Simulation summary

Calculations on Li3CuCl4 in R3m with r²SCAN yield a formation energy of -1.69 eV per atom.
Calculations on Cs2HfF4I2 in I4/mmm with GGA-PBEsol yield a density of 4.344 g/cm³, a mean distance to the nearest neighbour of 2.394 Å, a lattice constant a of 5.776 Å, a lattice constant c of 17.74 Å and a mean distance from the I site to its first shell of neighbours of 2.897 Å.
With r2SCAN+D3(BJ), we obtain for alpha-O in #12 (external pressure of 4.5 GPa) a largest spin moment on one atom of 0.658 μB.
With LDA, we obtain for Ta2WMoN4 in #156 (external pressure of 4 GPa) a density of states within about 0.2 eV of the Fermi level of 0.289 states/eV per atom.
Calculations on NaAgBaFeV2O8 in P3m1 (+1% biaxial strain in the (0001) plane) with HSE06 yield an energy relative to the unstrained cell of 1.392 meV/atom and a mean in-plane stress, positive in tension of 1.762 GPa.
With GGA-PBEsol, we obtain for Sr2CoSbO6 in #87 (at the lattice parameters of Sr2CoBiO6) a density of states within about 0.2 eV of the Fermi level of 0.669 states/eV per atom, a spin polarisation near the Fermi level of -80.94 % and a largest spin moment on one atom of 2.833 μB.
Calculations on PdAgBr6 in C2/m (+0.5% biaxial strain in the (001) plane) with PBEsol+DMFT yield a largest lasting moment of a d shell in the paramagnet of 0.017 μB, a largest instantaneous moment of a d shell of 0.990 μB and a mass enhancement of the quasiparticles of 1.003.
Calculations on PdPtB in #10 (under biaxial strain of +2.25% in the (001) plane) with r²SCAN yield a volume of 13.1 Å³ per atom.
With r²SCAN, we obtain for MnBeSe2 in #122 (remark: not the ground state) a volume of 21.1 Å³ per atom.
With rVV10, we obtain for C8O4Te2 in #29 a bulk modulus of 16 GPa.
Calculations on SnGe5Se5Te in #10 (external pressure of 1 GPa) with r²SCAN yield a calculated band gap of 0.00 eV.
Calculations on MoP2 in #12 with LDA yield a volume of 14.2 Å³ per atom.
With GGA-PBEsol, we obtain for V5Ga4 in #139 a volume of 13.7 Å³ per atom.
With GGA-PBEsol, we obtain for Ru2Ni4CoCu in #21 an elastic Debye temperature of 494.9 K.
With MACE-MPA-0 (machine-learned potential), we obtain for AlGa2NAs2 in #44 (remark: doubtful: it relaxed to a cell whose proportions differ from the given one's by over 8%) a formation energy of -0.34 eV per atom.
Calculations on Ba4Pt in Pm-3m (+1.5% biaxial strain in the (001) plane) with r²SCAN yield a volume of 52.9 Å³ per atom.
With GGA-PBEsol, we obtain for K4CdZnSn2 in #8 a volume of 35.5 Å³ per atom.
In experiments on unstrained VSi2 (P6222), the band gap is 0 eV (a metal, no gap). Calculations on C40 VSi2 in #180 (uniaxially strained by +1% along [0001]) with TPSS yield a calculated band gap of 0.00 eV.
With RPA@r2SCAN, we obtain for Co6TaSi4 in #187 (remark: doubtful: it includes the strain energy of another functional's geometry) a formation energy of -0.33 eV per atom.
With HSE06+D3(BJ), we obtain for Sn2Pt3S4Se6 in P3m1 a density of states within about 0.4 eV of the Fermi level of 0.081 states/eV per atom.
With rev-vdW-DF2, we obtain for CuV2S6 in #12 (remark: doubtful) a density of states within about 0.2 eV of the Fermi level of 0.463 states/eV per atom.
Calculations on CrAs2Se6 in #146 (at the lattice parameters of CrP2Se6) with LDA yield a magnetic moment of 0.23 μB per atom.
Calculations on CuZnS2O8 in C2/m with HSE06 yield a calculated band gap of 3.15 eV.
With r²SCAN, we obtain for BaYCuTe3 in #63 a formation energy of -1.49 eV per atom.
With HSE06, we obtain for CsRbPdSi2 in P3m1 a calculated band gap of 0.97 eV.
Calculations on Mg2Pt4B in #65 with GGA-PBEsol yield a lowest optical phonon at the zone centre (negative if imaginary) of 29.85 cm⁻¹.
With GLLB-SC, we obtain for C18H16N4O2 in #2 a hole mass (harmonic mean over directions) of 5.015 m_e.
Calculations on BeHgZn2Se4 in #160 (uniaxially strained by +3% along [0001]) with r²SCAN yield a mean transverse strain of -0.834 %.
Calculations on Zr2NiSi3 in #194 with PBEsol+DMFT yield a largest lasting moment of a d shell in the paramagnet of 0.010 μB, a largest instantaneous moment of a d shell of 0.995 μB and a mass enhancement of the quasiparticles of 1.035.
Calculations on Cr4AlN3 in #194 (at the lattice parameters of Ti4AlN3) with HSE06 yield a magnetic moment of 1.50 μB per atom.
Calculations on NbPd2Au in #166 (at the lattice parameters of VPd2Au) with GGA-PBEsol yield a bulk modulus of 268 GPa.
Calculations on La2Pd2O7 in #227 (at the lattice parameters of La2Ni2O7) with HISS yield a calculated smallest direct gap of 3.627 eV.